- trigonal Cd4Zn2S3Te3 in P3m1, Ga-on-Cd substitution (Ga_Cd) (site 2 of 4), 1 in 12: hybrid DFT (HSE06) theoretical largest energy gap near the Fermi level 0.309 eV, theoretical occupied-unoccupied gap 0.000 eV
- trigonal V3CoNi2Si3 in P3m1, neutral vacancy on the Ni sublattice (v_Ni) (next to 1 Si and 7 V), 36-atom cell, from the pure elements: DFT (r2SCAN) defect formation enthalpy ΔHf 0.03 eV
- tetragonal Ta2Ru in I4/mmm, (001) face, 14.5 Å film: PET-MAD-S 1.6 (machine-learned potential) surface energy σ 4.00 J/m^2
- monoclinic CaAl2O4 (monocalcium aluminate) in P21/m, Fe-on-Al substitution (Fe_Al) (site 1 of 2), 1 in 8: MS0 total spin moment ms of the cell 3 Bohr magnetons, maximum local spin moment 2.724 Bohr magnetons
- tetragonal LiUN2 in I41/amd, C-on-N substitution (C_N), 1 in 16: SevenNet-0 (machine-learned potential) substitution energy E_sub 2.59 eV
- Ca2Pt6Pd2P in Cm, Au substituting for Pt (8-fold site), 1 in 18: hybrid DFT (HSE06) electronic DOS in a window of about ±0.4 eV centered on the Fermi energy 0.353 states/eV per atom
- cubic Nb3In in Pm-3n: MS1 electronic DOS in a window of about ±0.4 eV centered on the Fermi energy 1.261 states/eV per atom
- monoclinic Ga2Al5GeSb8 in C2, middle pair: DFT (LDA) (remark: doubtful: it includes the strain energy of another functional's geometry) E(pair) − E(isolated defects) 0.011 eV
- monoclinic Ta2Nb2HfC5 in C2/m: DFT (PBEsol) electronic DOS in a window of about ±0.4 eV centered on the Fermi energy 0.291 states/eV per atom
- Nb3S4 in P63/m, Gd substituting for Nb, 1 in 12: DFT (r2SCAN) electronic DOS in a window of about ±0.4 eV centered on the Fermi energy 0.347 states/eV per atom, spin polarization near the Fermi level 0.28 %, total spin moment ms of the cell 6.97 Bohr magnetons, maximum local spin moment 6.972 Bohr magnetons
- tetragonal Au2Cu2Sn in I4mm, Cd-on-Au substitution (Cd_Au) (10-fold site), 1 in 10: hybrid DFT (HSE06) (remark: doubtful: it includes the strain energy of another functional's geometry) substitution energy E_sub 0.14 eV
- Pb3CdS4 in Imm2: optB88-vdW average electron effective mass 0.31 m_0
- orthorhombic Al2BP3 in Imm2, (100) face, 3.6 Å film: SevenNet-0+D3(BJ) (machine-learned potential) surface energy σ 0.90 J/m^2
- triclinic NbSe2Cl2 in P-1, 2D sheet, 2 layers: r2SCAN+D3(BJ) electron affinity χ 4.14 eV
- trigonal La2AgIn3 in P3m1, (11-20) face, 9.8 Å film: DFT (LDA) (remark: doubtful: it includes the strain energy of another functional's geometry) surface energy σ 1.19 J/m^2
- In3AlAs4 in P-4m2, neutral In interstitial, 32-atom cell: DFT (r2SCAN) largest displacement of a host atom 0.301 Å
- monoclinic ordered In1.5Ga0.5SbBi in C2: DFT (LDA) electronic DOS in a window of about ±0.4 eV centered on the Fermi energy 0.091 states/eV per atom
- tetragonal BaAu2GaAl in P4/nmm, (100) face, 9.2 Å film: DFT (r2SCAN) electronic DOS in a window of about ±0.2 eV centered on the Fermi energy 0.640 states/eV per atom
- CrB-type yttrium monosilicide, (001) face, 17.1 Å film: v2-sregTM electronic DOS in a window of about ±0.2 eV centered on the Fermi energy 0.564 states/eV per atom
- orthorhombic MgAuAg3 in Cmcm: hybrid DFT (HSE06) electronic DOS in a window of about ±0.2 eV centered on the Fermi energy 0.255 states/eV per atom
- orthorhombic HRhS2 in Pmn21, 2D sheet, 3 layers: MACE-MPA-0+D3(BJ) (machine-learned potential) cleavage energy Ecl 0.53 J/m^2
- parahibbingite (H3Fe2O3Cl), Cr-on-Fe substitution (Cr_Fe) (4-fold site), 1 in 8: DFT (r2SCAN) cell parameter a 6.961 Å, lattice parameter c 14.36 Å, mean dopant–neighbour distance over the 4 closest atoms 2.036 Å, relative change in mean atomic volume 1.067 %
- RhHg2 in P4/mmm, neutral Hg vacancy, 24-atom cell: MS1 electronic DOS in a window of about ±0.4 eV centered on the Fermi energy 0.494 states/eV per atom
- rhombohedral Co5Pd3 in R3m, (11-20) face, 5.2 Å film: DFT (r2SCAN) electronic DOS in a window of about ±0.2 eV centered on the Fermi energy 0.717 states/eV per atom, spin polarization near the Fermi level -54.05 %, maximum local spin moment 2.243 Bohr magnetons